{"compound": "zircon-type ZrSiO4", "system": "F replacing O (F_O)", "method": "DFT (r2SCAN)", "distance from the F atom to its nearest neighbour, Si (charge 0) [Å]": 1.66, "displacement of the F atom from the lattice site (charge 0) [Å]": 0.16}
{"compound": "HfSiO4", "space_group": "I41/amd", "system": "interstitial F", "method": "DD-RSH-CAM", "distance from the F atom to its nearest neighbour, Si (charge +2) [Å]": 1.61, "distance from the F atom to its nearest neighbour, Si (charge +1) [Å]": 1.60, "distance from the F atom to its nearest neighbour, Si (charge -1) [Å]": 1.82}
{"compound": "B20 RuSi", "system": "F in an interstitial position (F_i)", "method": "DD-RSH-CAM", "remark": "this charge state isn't settled", "distance from the F atom to its nearest neighbour, Si (charge -1) [Å]": 1.67}
{"compound": "Si", "system": "F in an interstitial position (F_i)", "method": "DD-RSH-CAM", "distance from the F atom to its nearest neighbour, Si (charge +1) [Å]": 1.72}